DFT results

[PET-OMAD-S (machine-learned potential)] Cd3BeSeTe3 (space group Pmm2, No. 25): lowest optical phonon at the zone centre (negative if imaginary) = 35.33 cm⁻¹
[AM05] Sc3NiCu2 (space group Cmmm), +3% biaxial strain in the (001) plane: density of states within about 0.2 eV of the Fermi level = 0.745 states/eV per atom
[HSE06] CaYCo2Ge2 (space group P-3m1, No. 164): energy of formation = -0.2 eV per atom
[r²SCAN] Cu4Zr2Se3S3 (space group Cm, No. 8), -4.5% equibiaxial strain in (001): energy relative to the unstrained cell = 31.18 meV/atom, mean in-plane stress, positive in tension = -5.897 GPa
[PBEsol] CdSiSb2 (space group I-42d) (remark: without LO-TO splitting): top optical phonon = 330 cm⁻¹
[MACE-MPA-0 (machine-learned potential)] V6Mo (space group R-3, No. 148), +3% equibiaxial strain in (0001) (remark: without LO-TO splitting): top optical phonon = 239 cm⁻¹
[PET-OMat-S (machine-learned potential)] MgHg2STe2 (space group P3m1, No. 156) (remark: without LO-TO splitting): top optical phonon = 238 cm⁻¹
[HSE06] Al2SnO5 (space group Cmcm, No. 63), using the Al2TiO5 cell parameters: calculated smallest direct gap = 5.740 eV